Computed values

Task: estimate the PBE0-D3(BJ)//ωB97X-D3(BJ) result for gaseous ZnEtF (name: ethylfluorozinc) (remark: not checked against measurements; the ion is at best metastable).
Answer: first VDE of the corresponding monoanion 0.94 eV

Q: What does ωB97M-V//ωB97X-D3(BJ) give for gaseous TiF(NH3) (name: amminefluorotitanium) (remark: not checked against measurements)?
A: The first VDE of the corresponding monoanion is 0.53 eV.